Au₂C (P6₃/mmc, No. 194) (at the lattice parameters of Au₂B) was studied in DFT-PBEsol (remark: without LO-TO splitting), where its top optical phonon equals 266 cm⁻¹. Within MS-PBEl, MgLaAuGa (F4̄3m, No. 216) is found to have a mean Fermi velocity of 6.975 10⁵ m/s.